crystal, symmetry, system, functional, energy relative to the unstrained cell [meV/atom], "mean in-plane stress, positive in tension [GPa]"
AlHgSc₆C₂, P4/mmm, "-2.25% biaxial strain in the (001) plane, other dimensions held", PET-OMat-S (machine-learned potential), 14.84, -6.023
ZnHgSSe, P3m1, +1.6% biaxial strain in the (0001) plane, GGA-PBEsol, 3.455, 1.506